[DFT-r2SCAN] VPt6Ag (P4/mmm): density of states at the Fermi level = 1.05 per eV per atom